Computed values

* amorphous As2Se3 network, reaction As-As + HCl → As-Cl + H-As of one molecule with one As-As bond, at one 2.5 Å bond picked as typical, with the attacked As bonded to 2 Se and 1 As, and the leaving As to 2 Se and 1 As at angles of 89° and 101° to the bond, with the molecule beside it, before it reacts: r2SCAN+rVV10 (remark: a learned potential made the glass) Bader charge on As at the site of attack 0.30 e, Bader effective charge of the departing As atom 0.37 e, net atomic charge of the molecule's Cl from Bader analysis -0.43 e, partial charge (Bader) on the transferred H 0.32 e